Calculated properties

According to PBE, Al2SbP (P-4m2, tetragonal) (remark: doubtful: it includes the strain energy of another functional's geometry) has a formation energy referenced to the F-43m phases of AlP and AlSb of 74.36 meV per atom.
According to PBE+D3(BJ), Al4SbP3 (P-43m, cubic) has a formation energy referenced to the F-43m phases of AlP and AlSb of 63.03 meV per atom.